Simulation summary

the reaction MoH2Cp2* → MoH2(cyclo[CCHCHCHCH])(Cp)* + H* on Mo(321) was studied in optB88-vdW//rev-vdW-DF2 (remark: the same calculation in rev-vdW-DF2 missed its lab check; it probably has a faster way to split), where its E_TS − E_IS, with the adsorbed reactant as initial state equals 0.57 eV and its E_a,app (from the gas-phase reactant) equals -3.74 eV.

Within RPBE//rev-vdW-DF2, the dissociation of adsorbed CH3CHC into adsorbed CH2CHC and H on Ru(10-11) is found to have an E_TS − E_IS, with the adsorbed reactant as initial state of 0.40 eV.